Q: What does HSE06 give for Sb on P's site in InAlP2 in P-4m2?
A: The d$_{NN}$(Sb–Al) at q = +1 is 2.62 Å, the off-center displacement of Sb (charge state +1) is 0.07 Å, the d$_{NN}$(Sb–Al) at q = 0 is 2.60 Å and the off-center displacement of Sb (charge state 0) is 0.00 Å.